compound  space group  theory  bulk modulus B$_0$ [GPa]
RuCoNiSi6  I4mm  PET-OMat-S (machine-learned potential)  149